Task: estimate the HSE06@PBE result for a 2D slab of Bi2BrCl2I3 (remark: doubtful).
Answer: ionisation energy 7.3 eV

Task: estimate the PBEsol result for the (11-20) surface of ferroelectric LiNbO3 (R3c) (7.7 Å film).
Answer: ionisation energy 7.2 eV

Q: What does r2SCAN+D3(BJ) give for a 2D slab of alpha-platinum dioxide (P-3m1) (1 layer) (remark: doubtful)?
A: The m_h* (harmonic average over directions) is 3.042 m_e.

Q: What does PBEsol give for a neutral O monovacancy (VO) (site 3 of 4) in Fe2TeSO8F2 (C2) (28-atom cell)?
A: The calculated largest gap near E_F is 0.595 eV and the calculated E_LUMO − E_HOMO is 0.595 eV.

Q: What does PBEsol give for Hg incorporated on the In sublattice (HgIn) (7-fold site) in Cd3In2SnO8 (P1) (1 in 4) (remark: doubtful)?
A: The total magnetization of the cell is 0.998 μB.

Task: estimate the HSE06 result for CaMn2Si4O12 (C2).
Answer: maximum local spin moment 3.332 μB

Q: What does HSEsol give for In2Ga2Se3Te (R3m)?
A: The calculated largest gap near E_F is 0.606 eV and the calculated E_LUMO − E_HOMO is 0.606 eV.

Q: What does PET-OMat-S (machine-learned potential) give for a (001) slab of trirutile iron tellurate (17.9 Å film) (remark: not the ground state)?
A: The surface energy γ is 1.3 J m⁻².

Q: What does HSE06@PBE give for a 2D slab of Si2Ge2H?
A: The calculated minimum direct band gap is 1.264 eV.

Task: estimate the PBEsol result for the (001) surface of MnP-type NiSi (Pnma) (13.8 Å film).
Answer: work function Φ 4.5 eV
Measurements on NiSi (Pnma) find a work function of 4.84 eV.

Q: What does PBE0 give for Si2Ge3C3 (R3m) (remark: doubtful: it includes the strain energy of another functional's geometry)?
A: The alloy formation enthalpy from the P-43m parent compounds Si5C3 and Ge5C3 is 42.35 meV atom⁻¹.

Q: What does r²SCAN give for Al5Ga3As4Sb4 (Pm)?
A: The cell volume per atom is 26 Å³ per atom.

Q: What does HSE03 give for Pb incorporated on the In sublattice (PbIn) in InAl3Ga2N6 (Cm) (1 in 4)?
A: The total magnetization of the cell is 1 μB and the maximum local spin moment is 0.194 μB.

Task: estimate the PBEsol result for Mn2Co21B6 (Fm-3m).
Answer: electronic density of states near the Fermi level (within about 0.4 eV) 1.171 states/eV per atom, degree of spin polarisation around E_F -22.31 % and maximum local spin moment 2.388 μB

Task: estimate the LDA result for the (001) surface of ZrSi2 (Cmcm) (7.4 Å film) (remark: doubtful: it includes the strain energy of another functional's geometry).
Answer: surface energy γ 1.8 J m⁻²

Q: What does LDA give for a (0001) slab of Li3Al2 (R-3m) (4.7 Å film) (remark: doubtful: it includes the strain energy of another functional's geometry)?
A: The surface energy γ is 1.0 J m⁻².